SiF2* → SiF* + F* on Mo(110) precovered with 10.7 O/nm², surface cell area 1.12 nm² | harmonic transition-state theory on RPBE//rev-vdW-DF2 (remark: the layer rearranges into a higher form than its reference, and a lower one may exist; the layer has a lower arrangement that the search missed) | 200 °C forward rate constant, log10(k/s⁻¹): 2.6 | 300 °C forward rate constant, log10(k/s⁻¹): 4.3 | 400 °C forward rate constant, log10(k/s⁻¹): 5.6
CH2CHCHO + O → CH2CHCO + OH reaction with all species adsorbed on Rh(111) | harmonic transition-state theory on optB88-vdW//rev-vdW-DF2 (remark: the same calculation in rev-vdW-DF2 missed its lab check on barriers) | log10(k_f/s⁻¹) at 200 °C, per site at unit coverages: -1.4 | log10(k_f/s⁻¹) at 300 °C, per site at unit coverages: 1.2 | log10(k_f/s⁻¹) at 400 °C, per site at unit coverages: 3.1 | log10 k_b (s⁻¹ per site, unit coverages) at 300 °C: 1.0